r2SCAN meta-GGA gives an O atom (bonded to 2 In, 1 Ga and 1 Zn; 3.49 Å from the defect) at interstitial H (charge -1; as a hydroxyl; nearest metals Ga at 2.3 Å, Ga at 2.4 Å, Zn at 2.4 Å, In at 2.6 Å and Zn at 2.7 Å) in amorphous InGaZnO4 (remark: not checked against measurements; a learned potential made the glass; it may ionize in a larger cell; metals trap two of the electrons, and in HSE06 such forms are almost never as stable as charge +1; includes a lasting rearrangement of the glass; without the cell's charged background, about 0.2 eV higher per unit of positive charge; with the core hole its sign may differ) an initial-state contribution to the O 1s binding energy shift from the average over O atoms in the defect-free film of -0.33 eV and a change in the atom's initial-state O 1s binding energy on introducing the defect of 0.00 eV. r2SCAN meta-GGA predicts that an O atom (bonded to 1 In and 2 Ga; 2.86 Å from the defect) at an O vacancy holding one H (charge +1; as H on metal; the missing O was bonded to 1 Ga and 2 Zn; nearest metals Ga at 1.9 Å, Zn at 2.0 Å, Zn at 2.8 Å, Zn at 3.0 Å and Zn at 3.3 Å) in amorphous In-Ga-Zn-O (In:Ga:Zn = 2:1:1) (remark: not checked against measurements; a learned potential made the glass; without the cell's charged background, about 0.2 eV higher per unit of positive charge; with the core hole its sign may differ) has an initial-state contribution to the O 1s binding energy shift from the average over O atoms in the defect-free film of 0.43 eV and a change in the atom's initial-state O 1s binding energy on introducing the defect of 0.19 eV.